First-principles data

Compound  Case  Theory  Remark  Result
O vacancy with added H and F near the interface of amorphous SiO$_2$ on amorphous InGaZnO$_4$  a-InGaZnO$_4$ side of interface 1, d = 6.4 Å  DFT-r2SCAN  one site in one model; a nearby site is lower; a lower state of another sort isn't counted; a lower structure may be missing; not checked against measurements  passivation reaction energy, atom exchange with H$_2$ and F$_2$ molecules, negative for an exothermic reaction, with the Fermi level at mid-gap of amorphous InGaZnO$_4$ -5.37 eV; ΔE$_{pass}$ for passivation by HF (exothermic < 0), E$_F$ at midgap of a-InGaZnO$_4$ -2.56 eV
an O vacancy with added H and F near the interface of monoclinic HfO2(001) on amorphous SiO2  0.2 Å into the monoclinic HfO2 from interface 1  HISS  one site in one model; the defect moves or rebonds away from this site; includes a wider rearrangement of the stack; not checked against measurements  passivation reaction energy (negative if exothermic) exchanging atoms with H2 molecules and F2 molecules (Fermi level at mid-gap of monoclinic HfO2) -3.21 eV; passivation reaction energy (negative if exothermic) from HF (Fermi level at mid-gap of monoclinic HfO2) -0.17 eV